First-principles data

crystal & symmetry & case & method & remark & result & experiment \\
\hline
MgSnZn₂O₄(010) slab & Cm & 5.0 Å slab & hybrid DFT (HSE06) & - & calculated VBM–CBM gap 3.0 eV & - \\
NbV₂C₂ & R3̄m & - & DFT (LDA) & - & density of states within about 0.2 eV of the Fermi energy 0.521 states/eV per atom & - \\
Tl₂SnTe₅ & Fmmm & - & hybrid DFT (HSE06) & - & calculated max. energy gap near EF 0.447 eV; calculated E_LUMO − E_HOMO 0.447 eV & Tl2SnTe5 (phase not stated): band gap = 0.25 eV (Seebeck curve shape) \\
ZrS (zirconium monosulfide) & P4/nmm & lithium on the zirconium site, dopant: Li, 6.25% & DFT (r2SCAN) & - & lattice parameter along the a axis 3.612 Å; length of lattice vector c 5.510 Å; mean dopant–neighbour distance over the 6 closest atoms 2.590 Å; change in average atomic volume -0.154 % & - \\
Cs2U2O7 & C2/m & - & DFT (PBEsol) & - & calculated max. energy gap near EF 1.555 eV; calculated E_LUMO − E_HOMO 1.555 eV & - \\
BaRh₂In(101̄0) slab & R3̄m & 8.0 Å slab & DFT (PBEsol) & - & density of states within about 0.2 eV of the Fermi energy 0.701 states/eV per atom & - \\
MnScBiFeO₆ & R3 & - & DFT (PBEsol) & - & density of states within about 0.4 eV of the Fermi energy 0.389 states/eV per atom; electron spin polarization in an energy window around EF -95.82 %; maximum local spin moment 3.491 Bohr magnetons & - \\
Ta₂RhC & R3̄m & vanadium on the tantalum site, substitution level 1/14 & DFT (r2SCAN) & - & energy of substitution 0.2 eV & - \\
Sn₂As₂Te₅ & P3̄m1 & bismuth on the tellurium site (next to 3 As), substitution level 1/20 & PET-MAD-S 1.6 (machine-learned potential) & doubtful: it includes the strain energy of another functional's geometry & energy of substitution 0.0 eV & - \\
Y₂NiP(010) slab & Amm2 & 11.6 Å slab & DFT (PBEsol) & - & surface energy 1.6 J m-2 & - \\
ZrCuGa & F4̄3m & neutral vacancy on the copper sublattice, vs. pure elements, 48 atoms/cell & r²SCAN+SOC & - & E_form 1.4 eV & - \\
Ca₂IrAgC & P4/mmm & neutral vacancy on the carbon sublattice, calculated in a cell of 30 atoms & DFT (r2SCAN) & - & avg. 1NN radial relaxation around the defect (+ outward, − inward) -0.058 Å; displacement d_max of the most displaced host atom 0.095 Å & - \\
Hf3Te2Se4 & Pm & - & MACE-MPA-0 (machine-learned potential) & doubtful: it includes the strain energy of another functional's geometry & enthalpy of mixing ΔH_mix from the R3̄m end members HfSe₂ and HfTe₂ 1.943 meV/atom & - \\
PdPt3Si4 & Pm & - & AM05 & doubtful: it includes the strain energy of another functional's geometry & enthalpy of mixing ΔH_mix from the Pnma end members PtSi and PdSi -6.630 meV/atom & - \\
ScPt₂Ag & I4/mmm & lithium on the silver site, substitution level 1/8 & PET-OMat-S (machine-learned potential) & - & energy of substitution -0.8 eV & - \\
OsGa₂(001) slab & Fddd & 6.5 Å slab & DFT (r2SCAN) & - & average distance from each atom to its closest neighbor 2.583 Å; slab thickness between the outermost nuclei 4.558 Å; minimum nearest-neighbour distance 2.507 Å & - \\